Simulation summary

According to r2SCAN, a Sn-on-W substitution in D019 Co₃W in P6₃/mmc (1 in 6) has an electronic density of states near the Fermi level (within about 0.4 eV) of 0.662 states/eV per atom and an electron spin polarization in an energy window around E_F of -17.97 %. At the rVV10 level, a Cl-on-Se substitution (next to 1 Mo and 2 Ti) in Mo₂NbSe₈Ti in Pmm2 (1 in 16) shows an electronic density of states near the Fermi level (within about 0.4 eV) of 0.587 states/eV per atom.